Calculated properties

| Crystal | Space group | Method | Result |
|---|---|---|---|
| Yb$_{2}$O$_{2}$Se | P$\bar{3}$m1 | r2SCAN | zz component of the O electric-field-gradient tensor in its principal axis system -1.59 ×10²¹ V/m²; O-site field-gradient asymmetry parameter 0.00; magnitude of e²qQ/h at the O site 0.987 MHz; highest zero-field quadrupole resonance frequency of the O nuclei 0.296 MHz; zz component of the Se electric-field-gradient tensor in its principal axis system 1.91 ×10²¹ V/m²; Se-site field-gradient asymmetry parameter 0.00 |
| MgHfZr$_{6}$ | P4/mmm | r2SCAN | zz component of the Mg electric-field-gradient tensor in its principal axis system 0.67 ×10²¹ V/m²; Mg-site field-gradient asymmetry parameter 0.00; magnitude of e²qQ/h at the Mg site 3.23 MHz; highest zero-field quadrupole resonance frequency of the Mg nuclei 0.968 MHz; zz component of the Hf electric-field-gradient tensor in its principal axis system -9.30 ×10²¹ V/m²; Hf-site field-gradient asymmetry parameter 0.00 |